1. NiZr2As2 (P63/mmc): DFT (r2SCAN) rms vibrational amplitude of zirconium in the c direction at 298 K 0.071 angstrom, square root of the mean-square displacement (MSD) of Zr along an axis normal to c at 298 K 0.079 angstrom, rms vibrational amplitude of nickel in the c direction at 298 K 0.125 angstrom, square root of the mean-square displacement (MSD) of Ni along an axis normal to c at 298 K 0.066 angstrom, rms vibrational amplitude of arsenic in the c direction at 298 K 0.078 angstrom, square root of the mean-square displacement (MSD) of As along an axis normal to c at 298 K 0.065 angstrom
2. Ni2FeSe4 (C2/m): DFT (r2SCAN) rms vibrational amplitude of Ni in the a direction at 298 K 0.096 angstrom, r.m.s. amplitude of vibration of nickel parallel to the b axis at 298 K 0.085 angstrom, rms vibrational amplitude of nickel in the c direction at 298 K 0.083 angstrom, rms vibrational amplitude of Fe in the a direction at 298 K 0.100 angstrom, r.m.s. amplitude of vibration of iron parallel to the b axis at 298 K 0.113 angstrom, rms vibrational amplitude of iron in the c direction at 298 K 0.110 angstrom
3. CoZnMgF6 (P-31c): r2SCAN+U rms vibrational amplitude of fluorine in the c direction at 298 K 0.098 angstrom, square root of the mean-square displacement (MSD) of F along an axis normal to c at 298 K 0.093 angstrom
4. CoMg14CaO16 (P4/mmm): r2SCAN+U rms vibrational amplitude of calcium in the c direction at 298 K 0.051 angstrom, square root of the mean-square displacement (MSD) of Ca along an axis normal to c at 298 K 0.058 angstrom, rms vibrational amplitude of magnesium in the c direction at 298 K 0.067 angstrom, square root of the mean-square displacement (MSD) of Mg along an axis normal to c at 298 K 0.065 angstrom, rms vibrational amplitude of cobalt in the c direction at 298 K 0.062 angstrom, square root of the mean-square displacement (MSD) of Co along an axis normal to c at 298 K 0.061 angstrom
5. ordered In0.25Al0.75BO3 (R32): DFT (r2SCAN) rms vibrational amplitude of oxygen in the c direction at 298 K 0.076 angstrom, square root of the mean-square displacement (MSD) of O along an axis normal to c at 298 K 0.064 angstrom
6. CaPtO3 (Cmcm): DFT (r2SCAN) rms vibrational amplitude of Ca in the a direction at 298 K 0.067 angstrom, r.m.s. amplitude of vibration of calcium parallel to the b axis at 298 K 0.073 angstrom, rms vibrational amplitude of calcium in the c direction at 298 K 0.079 angstrom, rms vibrational amplitude of Pt in the a direction at 298 K 0.046 angstrom, r.m.s. amplitude of vibration of platinum parallel to the b axis at 298 K 0.053 angstrom, rms vibrational amplitude of platinum in the c direction at 298 K 0.051 angstrom
7. SrZn(SO4)2 (R-3): DFT (r2SCAN) rms vibrational amplitude of oxygen in the c direction at 298 K 0.110 angstrom, square root of the mean-square displacement (MSD) of O along an axis normal to c at 298 K 0.097 angstrom
8. CaCu5-type Cu5Sr: DFT (r2SCAN) rms vibrational amplitude of strontium in the c direction at 298 K 0.108 angstrom, square root of the mean-square displacement (MSD) of Sr along an axis normal to c at 298 K 0.092 angstrom, rms vibrational amplitude of copper in the c direction at 298 K 0.084 angstrom, square root of the mean-square displacement (MSD) of Cu along an axis normal to c at 298 K 0.100 angstrom
9. DyWB4 (Pbam): DFT (r2SCAN) rms vibrational amplitude of B in the a direction at 298 K 0.058 angstrom, r.m.s. amplitude of vibration of boron parallel to the b axis at 298 K 0.058 angstrom, rms vibrational amplitude of boron in the c direction at 298 K 0.062 angstrom
10. BiCa4NTe (Cmcm): r2SCAN+rVV10 rms vibrational amplitude of Ca in the a direction at 298 K 0.100 angstrom, r.m.s. amplitude of vibration of calcium parallel to the b axis at 298 K 0.099 angstrom, rms vibrational amplitude of calcium in the c direction at 298 K 0.101 angstrom, rms vibrational amplitude of Bi in the a direction at 298 K 0.094 angstrom, r.m.s. amplitude of vibration of bismuth parallel to the b axis at 298 K 0.087 angstrom, rms vibrational amplitude of bismuth in the c direction at 298 K 0.094 angstrom
11. InGaWO6 (P-31c): DFT (r2SCAN) rms vibrational amplitude of oxygen in the c direction at 298 K 0.077 angstrom, square root of the mean-square displacement (MSD) of O along an axis normal to c at 298 K 0.073 angstrom
12. VNb4S8 (P63/mmc): DFT (r2SCAN) rms vibrational amplitude of niobium in the c direction at 298 K 0.064 angstrom, square root of the mean-square displacement (MSD) of Nb along an axis normal to c at 298 K 0.060 angstrom, rms vibrational amplitude of vanadium in the c direction at 298 K 0.061 angstrom, square root of the mean-square displacement (MSD) of V along an axis normal to c at 298 K 0.071 angstrom, rms vibrational amplitude of sulfur in the c direction at 298 K 0.070 angstrom, square root of the mean-square displacement (MSD) of S along an axis normal to c at 298 K 0.070 angstrom